Calculated properties

CuLi3Mo8O32Pr4 (C2); r2SCANh; formation energy -2.47 eV per atom
KORb (Pnma); the study of doping limits (r2SCAN, against HSE06's band edges); p-type doping limit above the valence-band top -0.20 eV; n-type doping limit below the conduction-band bottom 1.36 eV
pilsenite (Bi4Te3) (R-3m); r2SCAN+rVV10; shear modulus 22 GPa; Young's modulus 55 GPa
As4Hf2O13 (P2_1), gap: G0W0; the Bethe-Salpeter equation (on r2SCAN's bands); binding energy of the lowest singlet exciton by the Bethe-Salpeter equation 0.853 eV; separation of the lowest singlet from the first that isn't dark 0.000 meV; height of the lowest singlet exciton above the lowest triplet 966.4 meV